tetragonal TiPd$_{2}$ (I4/mmm, tetragonal) / DFT-HSE06 / calculated bandgap energy: 0.0 eV
monoclinic Sr$_{2}$ZnNBi (P2$_{1}$/m, monoclinic) / DFT-r2SCAN / calculated max. energy gap near E$_{F}$: 0.506 eV / calculated HOMO-LUMO gap: 0.506 eV